Within r2SCAN meta-GGA, ScTiNiSi2 [Pmmn] is found to have a volume of 14.9 Å³/atom. Within r2SCAN meta-GGA, CaC₄ [#63] is found to have a net magnetic moment of 0.00 μB/atom.